{"formula": "SrMg2Sb2(0001)/Y2SiO5(11-1)", "xc": "r2SCAN+rVV10 with HSE06 band edges", "VBO (SrMg2Sb2 relative to Y2SiO5) [eV]": 4.49, "CBO (SrMg2Sb2 relative to Y2SiO5) [eV]": -0.78}
{"formula": "CuInS2(110)/CuGaSe2(110)", "xc": "r2SCAN+rVV10 with dielectric-dependent hybrid r2SCAN band edges", "VBO (CuInS2 relative to CuGaSe2) [eV]": -0.22}
{"formula": "P-4m2 Si3Ge(112) [diamond structure (110)] on P-4m2 Ga2AsP(112) [zincblende (110)]", "xc": "r2SCAN+rVV10", "remark": "not checked against measurements", "VBO (Si3Ge relative to Ga2AsP) [eV]": 0.27, "CBO (Si3Ge relative to Ga2AsP) [eV]": -0.66}
{"formula": "Ag2GeS3(110)/BaZrN2(001)", "xc": "r2SCAN+rVV10 with HSE06 band edges", "VBO (Ag2GeS3 relative to BaZrN2) [eV]": -0.55, "CBO (Ag2GeS3 relative to BaZrN2) [eV]": -0.91}
{"formula": "CaMgC2O6(10-14)/La2SiO5(10-1)", "xc": "r2SCAN+rVV10 with HSE06 band edges", "VBO (CaMgC2O6 relative to La2SiO5) [eV]": -0.53, "CBO (CaMgC2O6 relative to La2SiO5) [eV]": 0.43}
{"formula": "I-42d MgSiAs2(001) on P-4m2 AlInAs2(001) [zincblende (100)], fit 2", "xc": "r2SCAN+rVV10 with dielectric-dependent hybrid r2SCAN band edges", "remark": "not checked against measurements", "VBO (MgSiAs2 relative to AlInAs2) [eV]": -0.19, "CBO (MgSiAs2 relative to AlInAs2) [eV]": 0.19}
{"formula": "Immm Li2PdO2(001) on Fm-3m BaO(100)", "xc": "r2SCAN+rVV10 with HSE06 band edges", "VBO (Li2PdO2 relative to BaO) [eV]": -0.24, "CBO (Li2PdO2 relative to BaO) [eV]": -0.22}
{"formula": "monoclinic HfO2(111)/YCuS2(100)", "xc": "r2SCAN+rVV10 with HSE06 band edges", "VBO (HfO2 relative to YCuS2) [eV]": -2.52, "CBO (HfO2 relative to YCuS2) [eV]": 0.50}
{"formula": "GeS(100)/Mg3BN3(10-12)", "xc": "r2SCAN+rVV10 with HSE06 band edges", "VBO (GeS relative to Mg3BN3) [eV]": 0.72, "CBO (GeS relative to Mg3BN3) [eV]": -0.17}
{"formula": "AgCl(100)/InAs(100)", "xc": "r2SCAN+rVV10 with HSE06 band edges", "VBO (AgCl relative to InAs) [eV]": -1.32, "CBO (AgCl relative to InAs) [eV]": 0.75}
{"formula": "RbSmS2(10-14)/polar orthorhombic ZrO2(110)", "xc": "r2SCAN+rVV10 with HSE06 band edges", "remark": "4f levels left out", "VBO (RbSmS2 relative to ZrO2) [eV]": 2.05, "CBO (RbSmS2 relative to ZrO2) [eV]": -0.36}
{"formula": "Fm-3m YN(100) on R-3c Ga2O3(10-11)", "xc": "r2SCAN+rVV10 with HSE06 band edges", "VBO (YN relative to Ga2O3) [eV]": 3.32, "CBO (YN relative to Ga2O3) [eV]": -0.25}
{"formula": "I-42d ZnSnAs2(100) on I-42d ZnGeAs2(100), fit 3", "xc": "r2SCAN+rVV10", "remark": "not checked against measurements", "VBO (ZnSnAs2 relative to ZnGeAs2) [eV]": 0.00, "CBO (ZnSnAs2 relative to ZnGeAs2) [eV]": -0.32}
{"formula": "CaZrO3(010)/BiOI(001)", "xc": "r2SCAN+rVV10 with HSE06 band edges", "VBO (CaZrO3 relative to BiOI) [eV]": 0.56}
{"formula": "P63mc ZnO(11-20) on P63/mmc K3P(10-10)", "xc": "r2SCAN+rVV10 with HSE06 band edges", "VBO (ZnO relative to K3P) [eV]": -2.35, "CBO (ZnO relative to K3P) [eV]": -0.70}
{"formula": "cubic GeTe(111)/CaAgP(10-10)", "xc": "r2SCAN+rVV10 with HSE06 band edges", "VBO (GeTe relative to CaAgP) [eV]": -0.07, "CBO (GeTe relative to CaAgP) [eV]": 0.07}